| crystal | symmetry | case | theory | remark | surface energy [J/m²] |
|---|---|---|---|---|---|
| tetragonal Rb₂KScF₆ | - | (100)-oriented surface | DFT-r2SCAN | - | 0.4 |
| BaMgO2 | P3121 | (10-12) surface | DFT-r2SCAN | - | 1.1 |
| Mg3NiO4 | Pm-3m | (100) surface | r2SCAN+U | - | 1.1 |
| Ag₂MgSnSe₄ | I4̄2m | (001)-oriented surface | r2SCAN+rVV10 | may be polar | 1.0 |
| ScCu2Si2 | I4/mmm | (112) surface | DFT-r2SCAN | - | 1.5 |
| SrRuO₄ | I4₁/a | (112)-oriented surface | DFT-r2SCAN | - | 0.6 |
| Th₂RuSi₃ | Imm2 | (105)-oriented surface | DFT-r2SCAN | - | 1.4 |
| Bi₁₄O₂₀(SO₄) | Cm | (221̄)-oriented surface | r2SCAN+rVV10 | - | 0.4 |
| NdFeRu | Imma | (211)-oriented surface | DFT-r2SCAN | - | 1.5 |
| Cd5Te4Se | P3m1 | (11-21) surface | r2SCAN+rVV10 | - | 0.4 |
| Ti₂MnRh | Fm3̄m | (221)-oriented surface, no spin | DFT-r2SCAN | - | 3.0 |
| Na₂BSO₄F₃ | P1̄ | (302)-oriented surface | DFT-r2SCAN | - | 0.3 |
| MnFe₃Al | P2₁/c | (221̄)-oriented surface | DFT-r2SCAN | - | 2.1 |
| Hg3BeS4 | I-42m | (110) surface | DFT-r2SCAN | - | 0.3 |
| Cu₂CdSiSeS₃ | Cm | (111)-oriented surface | DFT-r2SCAN | - | 0.5 |
| BaRh3Sn2 | P6/mmm | (10-10) surface, another cut | DFT-r2SCAN | - | 1.3 |
| Na₅Ca₂Al(PO₄)₄ | Cc | (010)-oriented surface | DFT-r2SCAN | - | 0.8 |
| Li2SO4·H2O | P21 | (011) surface | r2SCAN+rVV10 | - | 0.5 |
| TlBa₂Cr₂F₁₁ | I4/mmm | (101)-oriented surface | r2SCAN+U | - | 0.3 |
| ScTaN₂ | P6₃/mmc | (101̄0)-oriented surface | DFT-r2SCAN | - | 2.4 |
| Ca₃CoRhO₆ | R3̄c | (112̄0)-oriented surface | DFT-r2SCAN | - | 1.0 |
| LiMnIrH₆ | F4̄3m | (111)-oriented surface | DFT-r2SCAN | - | 0.4 |
| Rb₂LiMnH₆ | P3̄m1 | (101̄0)-oriented surface | DFT-r2SCAN | - | 0.2 |
| Ba₂CuOsO₆ | I4/mmm | (213)-oriented surface | DFT-r2SCAN | - | 0.7 |